Computed values

According to r2SCAN, NH4CaCl3 in Pmc2_1, No. 26 has an electrons per atom (filled shells, N 2p) of 4.2, a band centre from the valence band top (filled shells, N 2p) of -7.30 eV, an electrons per atom (filled shells, H 1s) of 0.4, a band centre from the valence band top (filled shells, H 1s) of -7.30 eV, an electrons per atom (filled shells, Cl 3p) of 5.8 and a band centre from the valence band top (filled shells, Cl 3p) of -1.00 eV.
At the r2SCAN level, BiInMg14 in P-6m2, No. 187 shows an electrons per atom (filled shells, In 5s) of 1.7, a band centre from the Fermi level (filled shells, In 5s) of -5.67 eV, an electrons per atom (filled shells, In 5p) of 3.7, a band centre from the Fermi level (filled shells, In 5p) of -2.76 eV, an electrons per atom (filled shells, Bi 6s) of 1.9 and a band centre from the Fermi level (filled shells, Bi 6s) of -11.52 eV.
According to r2SCAN, Co4Mn4GeSi3 in Pm, No. 6 has an electrons per atom (filled shells, Ge 4p) of 3.3, a band centre from the Fermi level (filled shells, Ge 4p) of -4.33 eV, an electrons per atom (filled shells, Si 3p) of 3.2 and a band centre from the Fermi level (filled shells, Si 3p) of -4.42 eV.
According to r2SCAN, IrRuFeSi in F-43m, No. 216 has an electrons per atom (filled shells, Si 3p) of 2.9 and a band centre from the Fermi level (filled shells, Si 3p) of -5.82 eV.
At the r2SCAN level, Ga3HfSc5 in P6_3/mcm, No. 193 shows an electrons per atom (filled shells, Sc 3d) of 1.8, a band centre from the Fermi level (filled shells, Sc 3d) of -1.43 eV, an electrons per atom (filled shells, Hf 5d) of 3.0, a band centre from the Fermi level (filled shells, Hf 5d) of -1.61 eV, an electrons per atom (filled shells, Ga 4s) of 1.2 and a band centre from the Fermi level (filled shells, Ga 4s) of -6.55 eV.
At the r2SCAN level, Al4NiSr2Ge2 in I4/mmm, No. 139 shows an electrons per atom (filled shells, Ni 3d) of 8.9, a band centre from the Fermi level (filled shells, Ni 3d) of -2.79 eV, an electrons per atom (filled shells, Al 3p) of 2.2, a band centre from the Fermi level (filled shells, Al 3p) of -4.08 eV, an electrons per atom (filled shells, Ge 4s) of 1.5 and a band centre from the Fermi level (filled shells, Ge 4s) of -8.72 eV.
At the r2SCAN level, Cs2TcO4 in Pnma shows an electrons per atom (filled shells, Cs 5p) of 5.9, a band centre from the valence band top (filled shells, Cs 5p) of -9.15 eV, an electrons per atom (filled shells, Tc 4d) of 4.5, a band centre from the valence band top (filled shells, Tc 4d) of -6.45 eV, an electrons per atom (filled shells, O 2p) of 4.9 and a band centre from the valence band top (filled shells, O 2p) of -4.62 eV.
At the r2SCAN level, Au5Cu2La4 in P2/m, No. 10 shows an electrons per atom (filled shells, La 5d) of 2.2, a band centre from the Fermi level (filled shells, La 5d) of -2.64 eV, an electrons per atom (filled shells, La 4f) of 0.2, a band centre from the Fermi level (filled shells, La 4f) of -2.46 eV, an electrons per atom (filled shells, Cu 3d) of 9.7 and a band centre from the Fermi level (filled shells, Cu 3d) of -2.99 eV.
According to r2SCAN, Zr2ScGe2 in P4/mbm, No. 127 has an electrons per atom (filled shells, Sc 3d) of 1.8, a band centre from the Fermi level (filled shells, Sc 3d) of -1.39 eV, an electrons per atom (filled shells, Zr 4d) of 3.2, a band centre from the Fermi level (filled shells, Zr 4d) of -1.86 eV, an electrons per atom (filled shells, Ge 4s) of 1.3 and a band centre from the Fermi level (filled shells, Ge 4s) of -8.92 eV.
According to r2SCAN, In5Ba6N in R-3c, No. 167 has an electrons per atom (filled shells, Ba 5p) of 6.0, a band centre from the Fermi level (filled shells, Ba 5p) of -14.12 eV, an electrons per atom (filled shells, In 5s) of 1.4, a band centre from the Fermi level (filled shells, In 5s) of -4.95 eV, an electrons per atom (filled shells, In 5p) of 2.6 and a band centre from the Fermi level (filled shells, In 5p) of -1.50 eV.
According to r2SCAN, Ni3Pt in Pmmm has an electrons per atom (filled shells, Ni 3d) of 8.8, a band centre from the Fermi level (filled shells, Ni 3d) of -2.24 eV, an electrons per atom (filled shells, Pt 5d) of 9.0 and a band centre from the Fermi level (filled shells, Pt 5d) of -3.98 eV.
According to r2SCAN, LaRuGa2 in Pnma has an electrons per atom (filled shells, La 5d) of 2.1, a band centre from the Fermi level (filled shells, La 5d) of -2.55 eV, an electrons per atom (filled shells, La 4f) of 0.2, a band centre from the Fermi level (filled shells, La 4f) of -1.74 eV, an electrons per atom (filled shells, Ru 4d) of 7.4 and a band centre from the Fermi level (filled shells, Ru 4d) of -2.26 eV.
At the r2SCAN level, CuPt-ordered InGaP2 in R3m shows an electrons per atom (filled shells, P 3p) of 3.8 and a band centre from the valence band top (filled shells, P 3p) of -2.88 eV.
According to r2SCAN, BaZn2P2O8 in P2_1/c, No. 14 has an electrons per atom (filled shells, Ba 5p) of 6.0, a band centre from the valence band top (filled shells, Ba 5p) of -10.26 eV, an electrons per atom (filled shells, Zn 3d) of 9.9, a band centre from the valence band top (filled shells, Zn 3d) of -3.76 eV, an electrons per atom (filled shells, P 3p) of 1.0 and a band centre from the valence band top (filled shells, P 3p) of -4.87 eV.
At the r2SCAN level, MnCoNiIn in F-43m shows an electrons per atom (filled shells, Mn 3d) of 5.6, a band centre from the Fermi level (filled shells, Mn 3d) of -2.50 eV, an electrons per atom (filled shells, Co 3d) of 7.9, a band centre from the Fermi level (filled shells, Co 3d) of -1.83 eV, an electrons per atom (filled shells, Ni 3d) of 8.9 and a band centre from the Fermi level (filled shells, Ni 3d) of -1.92 eV.
According to r2SCAN, MgGeP2 in I-42d has an electrons per atom (filled shells, Ge 4s) of 1.3, a band centre from the valence band top (filled shells, Ge 4s) of -9.64 eV, an electrons per atom (filled shells, Ge 4p) of 2.4, an electrons per atom (filled shells, P 3p) of 4.1 and a band centre from the valence band top (filled shells, P 3p) of -2.31 eV.